[r2SCAN+rVV10] MeOH adsorbed on fluorinated wurtzite ZnO(10-10), with 11.9 F per nm², non-dissociative adsorption, θ = 0.75 nm⁻² (remark: the surface is metastable, as it has a lower form): shortest bond from adsorbate O to surface Zn = 2.02 Å, shortest hydrogen bond (O-H···O, from the adsorbate's H to the acceptor) = 1.61 Å, largest change in O-H bond length on adsorption = 0.039 Å, largest change in C-O bond length on adsorption = 0.020 Å, largest change in C-H bond length on adsorption = -0.008 Å